Simulation summary

Within HSE06+D3(BJ), an isolated sheet of monoclinic Br$_6$MgSc$_2$ in C2/m (1 layer) is found to have an electron work function of 3.55 eV.
Within r²SCAN-L, monoclinic CSi$_7$ in C2/m is found to have a volume per atom of 18.7 A^3/atom.